hybrid DFT (HSE06) gives Mg on Ga's site with added H near the interface of amorphous SiO2 on amorphous InGaZnO4 (model 2) (3.9 Å into the amorphous InGaZnO4 from interface 1) (remark: one site in one model; not checked against measurements) a binding energy (positive if bound) relative to interstitial H 5.0 Å into the amorphous InGaZnO4, Fermi level at the VBM of amorphous InGaZnO4 of -0.06 eV, a H dissociation energy to interstitial H 5.0 Å into a-InGaZnO4, EF at mid-gap of a-InGaZnO4 of 0.53 eV and a H binding energy relative to interstitial H 5.0 Å into a-InGaZnO4, positive if bound, EF at the CBM of a-InGaZnO4 of 0.67 eV.